compound	theory	remark	D(0 K) [eV]
gas-phase H atom loss from ScH⁺ to form Sc⁺	ωB97M-V//ωB97X-D3(BJ)	not checked against measurements	2.53